{"compound": "Au3Ag4In2", "space_group": "C2/m", "system": "(100) surface, 8.8 Å film", "method": "r2SCAN", "remark": "doubtful", "density of states within about 0.2 eV of the Fermi energy [states/eV per atom]": 0.339}